DFT results

Within DFT (r2SCAN), Sc2AgSe in Cmcm is found to have a mean net atomic charge of Sc from Bader analysis of 1.58 e, a mean net atomic charge of Ag from Bader analysis of -1.60 e and a mean net atomic charge of Se from Bader analysis of -1.55 e.

ordered YTe0.5Se0.5 in P6_3/mmc was studied in r2SCAN+rVV10, where its mean net atomic charge of Y from Bader analysis equals 1.63 e, its mean net atomic charge of Te from Bader analysis equals -1.48 e and its mean net atomic charge of Se from Bader analysis equals -1.79 e.

La4Ga2N in I4/mmm was studied in DFT (r2SCAN), where its mean net atomic charge of La from Bader analysis equals 1.35 e, its mean net atomic charge of Ga from Bader analysis equals -1.79 e and its mean net atomic charge of N from Bader analysis equals -1.82 e.

NaB3O5 in Pna2_1 was studied in DFT (r2SCAN), where its mean net atomic charge of Na from Bader analysis equals 0.89 e, its mean net atomic charge of B from Bader analysis equals 2.43 e and its mean net atomic charge of O from Bader analysis equals -1.64 e.

Within DFT (r2SCAN), Sc2AlB2 in Cmmm is found to have a mean net atomic charge of Sc from Bader analysis of 1.48 e, a mean net atomic charge of Al from Bader analysis of -0.29 e and a mean net atomic charge of B from Bader analysis of -1.34 e.

Cs2AgHgCl6 in I4/mmm was studied in r2SCAN+rVV10, where its mean net atomic charge of Cs from Bader analysis equals 0.88 e, its mean net atomic charge of Ag from Bader analysis equals 0.82 e, its mean net atomic charge of Hg from Bader analysis equals 0.92 e and its mean net atomic charge of Cl from Bader analysis equals -0.59 e.

Within r2SCAN+rVV10, LiBrF6 in C2/m is found to have a mean net atomic charge of Li from Bader analysis of 0.93 e, a mean net atomic charge of Br from Bader analysis of 2.43 e and a mean net atomic charge of F from Bader analysis of -0.56 e.

LaO(NO3) in Pcca was studied in r2SCAN+rVV10, where its mean net atomic charge of La from Bader analysis equals 2.19 e, its mean net atomic charge of N from Bader analysis equals 0.92 e and its mean net atomic charge of O from Bader analysis equals -0.78 e.

Y2Rh5Al2Sn in P4/mbm was studied in DFT (r2SCAN), where its mean net atomic charge of Y from Bader analysis equals 1.72 e, its mean net atomic charge of Rh from Bader analysis equals -1.50 e, its mean net atomic charge of Al from Bader analysis equals 1.81 e and its mean net atomic charge of Sn from Bader analysis equals 0.44 e.

Within DFT (r2SCAN), Hf6RuTe2 in P-62m is found to have a mean net atomic charge of Hf from Bader analysis of 0.97 e, a mean net atomic charge of Ru from Bader analysis of -2.40 e and a mean net atomic charge of Te from Bader analysis of -1.70 e.

Within r2SCAN+rVV10, C12H14ClNO2S in P-1 is found to have a mean net atomic charge of C from Bader analysis of 0.25 e, a mean net atomic charge of H from Bader analysis of 0.05 e, a mean net atomic charge of O from Bader analysis of -1.18 e, a mean net atomic charge of N from Bader analysis of -1.32 e, a mean net atomic charge of S from Bader analysis of 0.20 e and a mean net atomic charge of Cl from Bader analysis of -0.26 e.

Within r2SCAN+rVV10, Cs2LiAmCl6 in Fm-3m is found to have a mean net atomic charge of Cs from Bader analysis of 0.88 e, a mean net atomic charge of Li from Bader analysis of 0.92 e, a mean net atomic charge of Am from Bader analysis of 1.99 e and a mean net atomic charge of Cl from Bader analysis of -0.78 e.

Within DFT (r2SCAN), FeCo5Ir6 in P2/m is found to have a mean net atomic charge of Fe from Bader analysis of 0.79 e, a mean net atomic charge of Co from Bader analysis of 0.48 e and a mean net atomic charge of Ir from Bader analysis of -0.53 e.

Within DFT (r2SCAN), ScTaAl in P4/nmm is found to have a mean net atomic charge of Sc from Bader analysis of 1.47 e, a mean net atomic charge of Ta from Bader analysis of -0.37 e and a mean net atomic charge of Al from Bader analysis of -1.11 e.

C16H13IOSe in P-1 was studied in r2SCAN+rVV10, where its mean net atomic charge of C from Bader analysis equals 0.00 e, its mean net atomic charge of H from Bader analysis equals 0.05 e, its mean net atomic charge of O from Bader analysis equals -1.14 e, its mean net atomic charge of Se from Bader analysis equals 0.30 e and its mean net atomic charge of I from Bader analysis equals 0.18 e.

Cr2FeRhN in Pmm2 was studied in DFT (r2SCAN), where its mean net atomic charge of Cr from Bader analysis equals 1.00 e, its mean net atomic charge of Fe from Bader analysis equals 0.74 e, its mean net atomic charge of Rh from Bader analysis equals -1.11 e and its mean net atomic charge of N from Bader analysis equals -1.63 e.

Within DFT (r2SCAN), Sr2PtSn3 in Cm is found to have a mean net atomic charge of Sr from Bader analysis of 1.35 e, a mean net atomic charge of Pt from Bader analysis of -1.49 e and a mean net atomic charge of Sn from Bader analysis of -0.40 e.

Y2RhCu in P4/mmm was studied in DFT (r2SCAN), where its mean net atomic charge of Y from Bader analysis equals 1.57 e, its mean net atomic charge of Rh from Bader analysis equals -1.85 e and its mean net atomic charge of Cu from Bader analysis equals -1.28 e.

Ba4PtZn3 in Pmm2 was studied in DFT (r2SCAN), where its mean net atomic charge of Ba from Bader analysis equals 1.04 e, its mean net atomic charge of Pt from Bader analysis equals -1.65 e and its mean net atomic charge of Zn from Bader analysis equals -0.84 e.

Within r2SCAN+rVV10, Ba2N2S in C2/c is found to have a mean net atomic charge of Ba from Bader analysis of 1.43 e, a mean net atomic charge of N from Bader analysis of -0.70 e and a mean net atomic charge of S from Bader analysis of -1.46 e.

Within DFT (r2SCAN), Hf6CoRu5 in Immm is found to have a mean net atomic charge of Hf from Bader analysis of 1.54 e, a mean net atomic charge of Co from Bader analysis of -0.93 e and a mean net atomic charge of Ru from Bader analysis of -1.67 e.

Fr2LiAcCl6 in Fm-3m was studied in r2SCAN+rVV10, where its mean net atomic charge of Fr from Bader analysis equals 0.88 e, its mean net atomic charge of Li from Bader analysis equals 0.92 e, its mean net atomic charge of Ac from Bader analysis equals 2.22 e and its mean net atomic charge of Cl from Bader analysis equals -0.82 e.

Within DFT (r2SCAN), Hf2MoFe3 in R-3m is found to have a mean net atomic charge of Hf from Bader analysis of 1.29 e, a mean net atomic charge of Mo from Bader analysis of -0.79 e and a mean net atomic charge of Fe from Bader analysis of -0.60 e.

Within DFT (r2SCAN), ZnAl2Se2S2 in Pm is found to have a mean net atomic charge of Zn from Bader analysis of 0.86 e, a mean net atomic charge of Al from Bader analysis of 2.29 e, a mean net atomic charge of Se from Bader analysis of -1.26 e and a mean net atomic charge of S from Bader analysis of -1.46 e.